DFT results

Formula & System & Theory & Remark & Ta-N bond length (min) [angstrom] & Largest bond length d(Ta–N) [angstrom] & Tantalum–hydrogen bond length [angstrom] & r(Ta_surf–C_ads) [angstrom] \\
\hline
bare θ-TaN(0001), ending in Ta & surface Ta atom (bonded to 3 N and H, and to C of the adsorbate; level with the adsorbate-free surface's top heavy atom; one of 2 alike) beside reacted SiMe3Cl (split into C2H6Si (on Ta), CH3 (on Ta) and Cl (on Ta)), coverage 1.12 per nm² & r2SCAN+rVV10 & the surface is metastable, as it has a lower form; other products may be lower & 2.20 & 2.25 & 2.25 & 2.29 \\